r2SCANh run on KTiOF3 (Ama2) finished: net magnetic moment μ = 0.00 μB per atom
r2SCAN+U run on Ca3WO6 (P21/c) finished: net magnetic moment μ = 0.00 μB per atom
r²SCAN run on HfMg₄N₄ (P1̄) finished: net magnetic moment μ = 0.00 μB per atom
r²SCAN run on Ga₃Be₂Co₆Ti (Immm) finished: net magnetic moment μ = 0.00 μB per atom
r²SCAN run on Gd3O3N (P-31m) (remark: the magnetic order is undecided) finished: net magnetic moment μ = 0.00 μB per atom
r2SCAN+rVV10 run on Ge₄O₃F₉ (R3) (remark: the magnetic order is undecided) finished: net magnetic moment μ = 0.06 μB per atom
r2SCAN+U run on MoLi₄O₅ (Cc) finished: net magnetic moment μ = 0.00 μB per atom
r²SCAN run on VCuTlCs₂Te₄ (Pna2₁) (remark: the magnetic order is undecided) finished: net magnetic moment μ = 0.11 μB per atom
r2SCAN+rVV10 run on Hf₄AlSe₄S₄ (F4̄3m) finished: net magnetic moment μ = 0.00 μB per atom
r²SCAN run on CaSiAs₂ (Pna2₁) finished: net magnetic moment μ = 0.00 μB per atom
r2SCAN+rVV10 run on GeSiS₄ (I4̄) finished: net magnetic moment μ = 0.00 μB per atom
r2SCAN+U run on Ta₄Cu₃O₁₂ (Im3̄) (remark: the magnetic order is undecided) finished: net magnetic moment μ = 0.05 μB per atom
r²SCAN run on AsP (Fm3̄m) finished: net magnetic moment μ = 0.00 μB per atom
r²SCAN run on In₇Te (Fm3̄m) finished: net magnetic moment μ = 0.00 μB per atom
r²SCAN run on Mg9Zn3N8 (P4/mmm) finished: net magnetic moment μ = 0.00 μB per atom
r2SCAN+D4 run on Ti₂OTe₂ (I4/mmm) finished: net magnetic moment μ = 0.00 μB per atom